Within rVV10, Sn substituting for In in trigonal Ga₅InS₆ in P3m1 (1 in every 4 substituted) is found to have a substitution energy of 1.21 eV. Bi substituting for Se in tetragonal ordered Mg₀.₅Cd₀.₅Se in P4̄m2 (1 in every 16 substituted) was studied in rMS-RPBEl (remark: doubtful: it includes the strain energy of another functional's geometry), where its substitution energy equals 3.21 eV. Within HSE06+D3(BJ), Sb substituting for Te (next to 2 Ti and 1 Zr) in monoclinic Se₃TeTiZr in Pm (1 in every 4 substituted) is found to have a substitution energy of 1.29 eV. Ga substituting for W (next to 6 Se) in orthorhombic NbS₂Se₆W₃ in Imm2 (1 in every 6 substituted) was studied in optB88-vdW (remark: doubtful: it includes the strain energy of another functional's geometry), where its substitution energy equals 3.34 eV. Within PET-OMat-S (machine-learned potential), Mg substituting for Ag in monoclinic Ag₂GeS₃ in Cm (1 in every 12 substituted) is found to have a substitution energy of -1.99 eV. As substituting for N (site 2 of 3) in monoclinic In₄N₃P in Pm (1 in every 12 substituted) was studied in MACE-MPA-0+D3(BJ) (machine-learned potential), where its substitution energy equals 0.44 eV. Sn substituting for As (site 3 of 3) in orthorhombic As₄CoNi₃Y₂ in C222 (1 in every 12 substituted) was studied in DFT (PBEsol) (remark: doubtful: it relaxed to a cell whose proportions differ from the given one's by over 8%), where its substitution energy equals 0.94 eV. Cd substituting for Ti (10-fold site) in tetragonal Cu₄Ti₃ in I4/mmm (1 in every 15 substituted) was studied in r2SCAN+rVV10, where its substitution energy equals 0.87 eV. Bi substituting for As in tetragonal Ag₂AsInTe₄ in I4̄ (1 in every 4 substituted) was studied in PET-OMat-S (machine-learned potential), where its substitution energy equals -0.53 eV. Substitutional Cu in hexagonal diamond Si in P6₃/mmc (1 in every 72 substituted) was studied in DFT (PBEsol) (remark: doubtful), where its substitution energy equals 1.56 eV. Sn substituting for Mg in antifluorite GeMg₂ (1 in every 32 substituted) was studied in DFT (PBEsol), where its substitution energy equals 1.27 eV. I substituting for Te (site 3 of 5) in TlGe3SbTe5 in Cm (1 in 15) was studied in SevenNet-l3i5 (machine-learned potential), where its substitution energy equals -0.25 eV. P substituting for Te (site 3 of 7) in monoclinic Cd₇SeTe₇Zn in Cm (1 in every 21 substituted) was studied in DFT (PBEsol), where its substitution energy equals 1.38 eV. Within r2SCAN+D4, Au substituting for Zn in monoclinic LiO₂RbZn in C2/m (1 in every 6 substituted) is found to have a substitution energy of 4.08 eV. I substituting for Te (next to 1 Sn, 1 Ti and 1 Zr) in monoclinic SnTe₈TiZr₂ in P2/m (1 in every 16 substituted) was studied in HSE06+D3(BJ), where its substitution energy equals -0.88 eV. Sb substituting for Te (next to 3 Hg and 1 Zn) in orthorhombic ordered Hg₀.₅Zn₀.₅Te in Pmn2₁ (1 in every 16 substituted) was studied in HSE06 hybrid DFT (remark: doubtful: it includes the strain energy of another functional's geometry), where its substitution energy equals 1.45 eV. Sc substituting for Hf (site 2 of 2) in orthorhombic Bi₂Hf₃Pd₄Sb₂ in Fmm2 (1 in every 9 substituted) was studied in MACE-MPA-0 (machine-learned potential), where its substitution energy equals -0.89 eV. Within DFT (PBEsol), Bi substituting for Ir in monoclinic Ir₂RhTe₆ in C2/m (1 in every 12 substituted) is found to have a substitution energy of 1.97 eV. Within HSE06+D3(BJ), Se substituting for Te in trigonal BiGeTe₃ in P3̄1m (1 in every 18 substituted) (remark: doubtful: it includes the strain energy of another functional's geometry) is found to have a substitution energy of -0.30 eV. Zn substituting for Mg (site 2 of 3) in tetragonal Ba₂Ga₃InMg₄ in P4̄m2 (1 in every 16 substituted) was studied in HSE06 hybrid DFT (remark: doubtful: it includes the strain energy of another functional's geometry), where its substitution energy equals 0.04 eV. Sn substituting for Mg in orthorhombic ordered Mg₀.₅Zn₁.₅Ga in Immm (1 in every 6 substituted) was studied in r2SCAN meta-GGA, where its substitution energy equals 1.37 eV. Rh substituting for Co in cubic CoMgRuTa in F4̄3m (1 in every 8 substituted) was studied in PET-OMat-S (machine-learned potential), where its substitution energy equals -0.95 eV. Ge substituting for B (site 1 of 2) in orthorhombic B₄O₇Zn in Cmcm (1 in every 16 substituted) was studied in BLYP+D3 (remark: doubtful: it includes the strain energy of another functional's geometry), where its substitution energy equals 5.96 eV. Rh substituting for Au in α-AuTi (1 in every 16 substituted) was studied in r2SCAN+SOC (remark: doubtful: it includes the strain energy of another functional's geometry), where its substitution energy equals -0.09 eV.